DFT results

Formula & Symmetry & Case & Method & Remark & Result \\
\hline
VSi2 & P6222 & vanadium interstitial, most stable open-site configuration found, dumbbells excluded & PBEsol + dilute-defect thermodynamics with r2SCAN vibrations & not checked against measurements & log10 of the equilibrium concentration per lattice site at 400 °C (stoichiometric crystal) -39.0; log10 of the equilibrium concentration per lattice site at 400 °C (0.2 at.% excess Si) -51.2; log10 of the equilibrium concentration per lattice site at 400 °C (0.2 at.% excess V) -30.9 \\
4H-SiC & - & B interstitial (B_i), total spin moment of 1 μB in the 0 charge state and 0 μB in the -1 charge state & hybrid DFT (HSE06) & one charge is never the lowest (negative U); such barriers missed their lab check, and real ones can be far lower & classical capture barrier from the configuration-coordinate curves (electron capture at charge 0) 0.00 eV; Marcus capture barrier (electron capture at charge 0) 0.00 eV; Marcus capture barrier (hole capture at charge -1) 0.63 eV \\